Simulation summary

r2SCAN+rVV10 predicts that ordered Mg₀.₂₅Zn₀.₇₅Te in I-42m, tetragonal has a shear modulus G of 21 GPa and a tensile modulus of 55 GPa.